Computed values

Task: estimate the HSE06 on r2SCAN+rVV10 geometries result for HfS2 (P-3m1) with 11.1% of the Hf sites occupied by Ta (1.7×10²¹ cm⁻³) (layered bulk crystal, periodic neutral dopants, pristine r2SCAN+rVV10 cell, no SOC) (remark: not checked against measurements; its carriers are neither clearly free nor bound).
Answer: calculated majority-spin in-gap impurity band centroid above the valence band edge 1.46 eV, calculated lower edge of the majority-spin in-gap impurity band relative to the VBM 1.40 eV, calculated top of the majority-spin in-gap impurity band relative to the VBM 1.61 eV, fractional occupancy f of the majority-spin impurity band within the gap 78 %, Ta-projected weight of the in-gap impurity band (majority spin) 43 % and fraction of the majority-spin in-gap impurity band localized on the nearest neighbors of Ta 15 %

Task: estimate the r2SCAN on r2SCAN+rVV10 geometries result for γ-polytype InSe (R3m) where Sn occupies 3.12% of the In sites, dopant density 5.3 × 10²⁰ cm⁻³ (bulk layered crystal, periodic array of neutral dopants, site beside 3 Se and 1 In (in its layer's upper half, along z), at the undoped r2SCAN+rVV10 lattice, site symmetry m, no spin-orbit coupling) (remark: not checked against measurements; another form is close in energy, and other methods may prefer it; its carriers are neither clearly free nor bound).
Answer: calculated majority-spin in-gap impurity band centroid above the valence band edge 0.76 eV, calculated lower edge of the majority-spin in-gap impurity band relative to the VBM 0.53 eV, calculated top of the majority-spin in-gap impurity band relative to the VBM 0.81 eV, fractional occupancy f of the majority-spin impurity band within the gap 100 %, Sn-projected weight of the in-gap impurity band (majority spin) 20 % and fraction of the majority-spin in-gap impurity band localized on the nearest neighbors of Sn 48 %

Q: What does HSE06 on r2SCAN geometries give for Zn2SnO4 (P4122) with Mo on 12.5% of the Zn sites (3.1×10²¹ cm⁻³) (periodic array of neutral dopants, site beside 6 O, at the undoped r2SCAN lattice, no spin-orbit coupling) (remark: not checked against measurements; the valence band edge is ill-defined)?
A: The calculated majority-spin in-gap impurity band centroid above the valence band edge is 1.93 eV, the calculated lower edge of the majority-spin in-gap impurity band relative to the VBM is 1.53 eV, the calculated top of the majority-spin in-gap impurity band relative to the VBM is 2.13 eV, the fractional occupancy f of the majority-spin impurity band within the gap is 100 %, the Mo-projected weight of the in-gap impurity band (majority spin) is 78 % and the fraction of the majority-spin in-gap impurity band localized on the nearest neighbors of Mo is 14 %.

Task: estimate the TASK on r2SCAN geometries result for cubic BN (F-43m) with a 1.56% Cd fraction on the B sublattice (1.3×10²¹ cm⁻³) (periodically repeated neutral dopants, lattice constants fixed at the undoped r2SCAN values, no SOC) (remark: not checked against measurements; the valence band edge is ill-defined).
Answer: calculated majority-spin in-gap impurity band centroid above the valence band edge 0.40 eV, calculated lower edge of the majority-spin in-gap impurity band relative to the VBM 0.29 eV, calculated top of the majority-spin in-gap impurity band relative to the VBM 0.52 eV, fractional occupancy f of the majority-spin impurity band within the gap 100 %, Cd-projected weight of the in-gap impurity band (majority spin) 18 % and fraction of the majority-spin in-gap impurity band localized on the nearest neighbors of Cd 39 %

Q: What does HSE06 on r2SCAN geometries give for Ga-substituted ZnTe (F-43m, Zn-site dopant fraction 6.25%, dopant concentration 1.1×10²¹ cm⁻³) (periodic impurity array (q = 0), undoped r2SCAN+rVV10 latt. params., w/o SOC) (remark: not checked against measurements; its carriers are neither clearly free nor bound)?
A: The calculated majority-spin in-gap impurity band centroid above the valence band edge is 1.75 eV, the calculated lower edge of the majority-spin in-gap impurity band relative to the VBM is 1.39 eV, the calculated top of the majority-spin in-gap impurity band relative to the VBM is 1.80 eV, the fractional occupancy f of the majority-spin impurity band within the gap is 100 %, the Ga-projected weight of the in-gap impurity band (majority spin) is 31 % and the fraction of the majority-spin in-gap impurity band localized on the nearest neighbors of Ga is 51 %.